First-principles data

Calculations on a Zn atom (bonded to 4 O; 3.57 Å from the defect) at an O vacancy holding one H (charge +1; as H on metal; the missing O was bonded to 1 In, 1 Ga and 1 Zn; nearest metals Ga at 2.0 Å, In at 2.1 Å, Zn at 2.7 Å, In at 3.1 Å and Ga at 3.4 Å) in a-InGaZnO4 (cooling rate 270 K/ps) with DFT-r2SCAN (remark: such values missed their lab check; a learned potential made the glass; the sign means little, as η is near 1) yield a C_Q(⁶⁷Zn) of 18.1 MHz and an asymmetry parameter η of the electric field gradient tensor of 0.90.